formula  case  theory  remark  Fermi level, counted upwards from the conduction band minimum, at which the ion takes two electrons and parts into a neutral O vacancy and a distant ion (charge +1) [eV]
fluorine-on-oxygen substitutional defect in InGaZnO4 (amorphous, 270 K/ps cooling)  O site originally coordinated by three Zn at 1.89, 1.95 and 2.10 Å and one In at 2.17 Å  HSE06 (relaxed in HSE06)  a learned potential made the glass; not checked against measurements; one site in one model  0.36